According to r²SCAN, Sc₂ZrCo₄Ge₄ (Immm, no. 71) has a states at the Fermi level of 0.53 per eV per atom. According to r²SCAN, Y₂CTe (R3m, no. 160) has a states at the Fermi level of 0.039 per eV per atom.